crystal	method	remark	shortest H–Sn bond length, charge state -2 [Å]	H height above the top atomic layer in charge state -2 [Å]	Bader charge on H (q = -2) [e]
an adatom of H on free-standing monolayer SnO	hybrid DFT (HSE06)	such sites, shapes and spins missed their lab check	1.84	1.15	-0.49